{"compound": "amorphous SiO2 with 4.1 OH per nm²", "system": "etch step (*O)SiF3 + PF3(g) → *OPF2 + SiF4(g) (PF3 breaking the last Si-O back bond; once the site has reacted with 2 HF), at the Si that starts bonded to F at 1.56, F at 1.57, F at 1.57 and O at 1.60 Å, whose 1.60 Å bond breaks, 1.45 nm² cell", "method": "r2SCAN+rVV10", "remark": "one patch of a glass that a learned potential made; one site of one small amorphous model; the surface is metastable, as it has a lower form; charges from the smooth valence density", "Bader charge Q_B (reacting Si, TS) [e]": 3.30, "Bader charge Q_B (reacting O, TS) [e]": -1.52, "Bader charge Q_B (reacting P, TS) [e]": 2.25, "Bader charge Q_B (reacting F, TS) [e]": -0.82}